crystal	space group	method	calculated band gap [eV]
ScNb₂B₄C	R-3m	DFT (PBEsol)	0.0
LuBeF₅	P4/n	HSE06 hybrid DFT	9.8
Mo₂P₃	P6₃/mmc	r2SCAN meta-GGA	0.0
InWO₃	Pm-3m	DFT (PBEsol)	0.0
Cd(SeCN)2	P21/c	an optimally tuned hybrid with spin-orbit coupling	5.3
LuAc₂AlO₆	Fm-3m	HSE06 hybrid DFT	4.9
NaNO₃	Cc	r2SCAN meta-GGA	3.7
K₂BaMgAs₂	Pmc2₁	HSE06 hybrid DFT	1.1
BeGa₂Te₄	I-4	HSE06 hybrid DFT	1.6
NaIO₃	Pnma	G0W0 with spin-orbit coupling	6.2
NaPbBiF₆	P3	r2SCAN meta-GGA	4.8
CuBe2GaSe4	I-4	r2SCAN meta-GGA	1.7